{"formula": "ordered Cd0.5Zn0.5Te", "sg": "R3m", "case": "biaxially strained by -1% in the (0001) plane", "xc": "LDA", "electron effective mass [m_e]": 0.07}
{"formula": "YF3", "sg": "Pnma", "case": "+3% biaxial strain in the (001) plane", "xc": "HSE06@PBE", "calculated band gap [eV]": 10.0}
{"formula": "MgHgSe2", "sg": "P3m1", "case": "-2.25% uniaxial strain along [1-100], other dimensions held", "xc": "PBEsol", "remark": "without LO-TO splitting", "highest zone-center phonon [cm-1]": 283}
{"formula": "InAlO3", "sg": "R3m", "xc": "HSE06@PBE", "calculated band gap [eV]": 2.0}
{"formula": "LuNi2 Laves phase", "sg": "Fd-3m", "case": "+0.8% uniaxial strain along [001]", "xc": "PBE", "density of states within about 0.2 eV of the Fermi level [states/eV per atom]": 0.684, "energy relative to the unstrained cell [meV/atom]": 0.275, "uniaxial stress, positive in tension [GPa]": 0.899}
{"formula": "ordered Ba0.75Sr0.25O", "sg": "Pm-3m", "case": "under uniaxial strain of +4.5% in the [001] direction", "xc": "MACE-MPA-0 (machine-learned potential)", "energy relative to the unstrained cell [meV/atom]": 11.06, "uniaxial stress, positive in tension [GPa]": 3.465}
{"formula": "WMoO6", "sg": "Imma", "xc": "r2SCAN", "remark": "doubtful", "hole mass (harmonic mean over directions) [m_e]": 1.597}
{"formula": "ordered Cs0.6Rb0.4Br0.4I0.6", "sg": "I4/mmm", "xc": "HSE06+D3(BJ)", "calculated band gap [eV]": 4.8}
{"formula": "ordered Sn0.5Si0.5O2", "sg": "P-6m2", "xc": "WC", "volume [Å³/atom]": 22}
{"formula": "ordered Ba0.5Sr0.5HfO3", "sg": "P4/mmm", "case": "biaxially strained by +0.75% in the (001) plane", "xc": "PET-OMAD-S (machine-learned potential)", "energy relative to the unstrained cell [meV/atom]": 1.811, "mean in-plane stress, positive in tension [GPa]": 2.729}
{"formula": "B20 RuGe", "case": "biaxially strained by -1.5% in the (001) plane", "xc": "MACE-MPA-0+D3(BJ) (machine-learned potential)", "lowest optical phonon at the zone centre (negative if imaginary) [cm⁻¹]": 119.4}
{"formula": "ilmenite-type MnGeO3", "sg": "R-3", "case": "+2% uniaxial strain along [0001], other dimensions held", "xc": "PBEsol", "remark": "doubtful", "calculated band gap [eV]": 1.0}
{"formula": "TaHfC2", "sg": "P4/mmm", "xc": "PBE", "volume [Å³/atom]": 12}
{"formula": "ordered ZrGe0.5Si0.5O4", "sg": "I-4", "case": "uniaxial ε_[100] = -3%, ε⊥ = 0", "xc": "rigid-ion Morse (force field)", "energy relative to the unstrained cell [meV/atom]": 15.13, "uniaxial stress, positive in tension [GPa]": -16.18}
{"formula": "NiFe", "sg": "Pmmn", "xc": "PBEsol", "lattice constant a [Å]": 2.505, "lattice constant b [Å]": 3.402, "lattice constant c [Å]": 5.073, "density [g/cm³]": 8.800, "mean distance to the nearest neighbour [Å]": 2.434, "shortest distance from Fe to its first shell of neighbours [Å]": 2.434, "observed": "NiFe (tetrataenite, P4/mmm): density 8.28 g/cm³"}
{"formula": "TeMoN3F3", "sg": "Cm", "xc": "PBE", "volume [Å³/atom]": 26}